TaSbO₅ in Pmc2₁ was studied in PBEsol, where its mean nearest-neighbour (NN) distance of antimony for a coordination number of 5 equals 1.956 Å.